Simulation summary

[rev-vdW-DF2] cubic Co5NiS8 (F-43m, no. 216), Au_Ni defect, 1 out of 4 (remark: doubtful: it includes the strain energy of another functional's geometry): substitution energy = 1.4 eV
[PET-MAD-S 1.6 (machine-learned potential)] SrCuGe (P-6m2), (11-20) surface, 8.3 Å film: E_surf = 1.0 J/m²
[r2SCAN+D3(BJ)] rhombohedral AlPSe3 (R3, no. 146): electron band mass = 0.32 m_0
[PBEsol+D3] monoclinic LaAlO3 (C2/c, no. 15): heat of formation = -3.3 eV atom⁻¹; vs measured: La2Al2O6 (R-3c): formation enthalpy = -3588 kJ/mol (298 K)
[DFT-PBEsol] cubic MnGa12 (Im-3, no. 204): volume per atom = 16 Å^3/atom
[DFT-r2SCAN] trigonal HfZrN(11-20) slab (P3m1, no. 156), 4.8 Å slab: calculated energy gap = 0.0 eV
[r2SCAN+rVV10] cubic Sr2CoTaO6 (Fm-3m, no. 225), Ir_Co defect, 1 out of 4 (remark: doubtful): substitution energy = 3.3 eV
[r2SCANh] orthorhombic In2Al2P3As (Cmm2, no. 35): calculated largest Eg near the Fermi energy = 2.075 eV, calculated energy of the lowest unoccupied state relative to the highest occupied state = 2.075 eV